Calculated properties

compound; system; method; remark; result
rutile-type TiO2; (100) film at -3% biaxial strain, space group Pnnm, the ideal rutile cell's axes, single domain at 0 K and fixed strain; r2SCAN+rVV10 with PBEsol's Born charges and ε∞; "this method missed its lab check; undoped rutile TiO2 comes out much too soft"; "effective out-of-plane k value over ±1 MV/cm 176; induced OOP polarization at a bias field of 1 MV/cm 15.46 μC/cm2; volumetric energy storage density (ESD) at 1 MV/cm applied across the film thickness 7.33 J/cm³"
Ti-substituted CaTiO3 perovskite (1 Ti replacing Ca, 1 Ca vacancy, 8-f.u. cell); lowest arrangement found, stress-free, space group Pmm2, pseudocubic axes a ≤ b ≤ c, single domain at 0 K and fixed strain; DFT (PBEsol); "the same calculation in r2SCAN+rVV10 missed its lab check; the cell is polar, so this may be a frozen ferroelectric's response; r2SCAN+rVV10 overestimates undoped CaTiO3's permittivity"; "ΔD/(ε_0 ΔE) along a between E = ±1 MV/cm 118; polarization change ΔP along a under an applied field of 1 MV/cm 10.33 μC/cm2; energy-storage density W at E = 1 MV/cm (E ∥ a) 4.30 J/cm³"
anatase TiO2 with 1 In for Ti and 1 Sb for Ti in 8 formula units; lowest arrangement found, stress-free, space group P1, the ideal anatase cell's axes a ≤ b, single domain at 0 K and fixed strain; r2SCAN+rVV10 with PBEsol's Born charges and ε∞; "this method missed its lab check; the cell is polar, so this may be a frozen ferroelectric's response"; "b-axis large-signal dielectric constant κ for a ±1 MV/cm field swing 58.1; polarisation response to a 1 MV/cm field along b, in the less polarisable sense 4.63 μC/cm2; energy stored per unit volume in a 1 MV/cm field along the stiffer of the ±b directions 2.14 J/cm³; change in polarization on applying 1 MV/cm along the softer of the ±b directions 5.48 μC/cm2; volumetric capacitive energy density at 1 MV cm⁻¹ along b, for the field sign giving the larger induced polarization 2.58 J/cm³"
TiO2:La,F (rutile, 1 La_Ti + 1 F_O in 8 f.u.); lowest in energy of the configurations sampled, zero-stress P1 structure, undistorted rutile axes a ≤ b, monodomain at 0 K with strain held fixed; DFT (PBEsol); "the same calculation in r2SCAN+rVV10 missed its lab check; the rutile cell is partly reconstructed; the cell is polar, so this may be a frozen ferroelectric's response; undoped rutile TiO2 comes out much too soft"; "c-axis relative permittivity between −1 and +1 MV/cm 48.3; polarization change ΔP from 0 to 1 MV/cm along the stiffer of the ±c directions 4.15 μC/cm2; stored energy density U for a 1 MV/cm field in the less polarizable sense of the c axis 2.07 J/cm³; field-induced polarization at 1 MV/cm along c (softer field polarity) 4.23 μC/cm2; stored energy density at 1 MV/cm along c (softer field polarity) 2.12 J/cm³"